## RbHf5N6 in #166
r²SCAN results
ΔHf: -1.70 eV per atom

## OsIrSiP7 in #4
r²SCAN results
ΔHf: -0.51 eV per atom

## BaTiO3 in P-1
HSE06 results
ΔHf: -3.20 eV per atom
lab value: BaTiO3 (P4mm): formation enthalpy = -1659.8 kJ/mol (298 K)

## NaTi5O4 in P-3m1
r²SCAN+rVV10 results
ΔHf: -2.31 eV per atom